Computed values

1. zinc-doped silicon (Fd-3m) with a substitutional dopant concentration of 7.7×10²⁰ cm⁻³ (1.56 at.%), neutral dopants in a periodic supercell, undoped r2SCAN lattice parameters, without SOC: HSE06 on r2SCAN geometries (remark: not checked against measurements; its carriers are neither clearly free nor bound; the valence band edge is ill-defined) ΔE_VBM (doped − undoped, lowest sublevel, minority spin) -0.422 eV, minority-spin spectral weight of the lowest VBM sublevel 36 %, doping-induced energy shift of the second-lowest VBM sublevel, minority spin 0.546 eV, spectral weight of the 2nd-lowest sublevel of the split VB edge for minority spin 62 %
2. ZrSiO4 (I41/amd), interstitial B: G0W0 from r2SCAN + r2SCAN relaxation energies (remark: a lower state may be missing; the host's gap may be too narrow; not converged with the cell's size; not checked against measurements) (+/-) level relative to the valence band maximum 5.49 eV
3. H-H bond scission in adsorbed H2 to give 2 H* on Ir(111) precovered by 5.8 N nm⁻², supercell area of 1.03 nm²: r2SCAN+rVV10//rev-vdW-DF2 (remark: the same calculation in rev-vdW-DF2 missed its lab check on clean surfaces' barriers; the saddle is mainly another motion than the bond's breaking; the top lies below the separated reactants or products) reverse barrier height, Eb,rev, from products at infinite separation on the surface 1.06 eV, TS energy vs. gas-phase reactant -0.12 eV
4. AlN, H_i–Ti_Al pair, total spin moment of 1 μB in the +1 charge state and 0 μB in the 0 charge state, with a metastable structure in the 0 charge state: DD-r2SCAN (remark: one charge is never the lowest (negative U); a lower electronic state was found; such barriers missed their lab check, and real ones can be far lower) classical electron capture barrier at charge +1 from the configuration coordinate diagram 0.05 eV, electron capture barrier from Marcus theory (initial charge state +1) 0.01 eV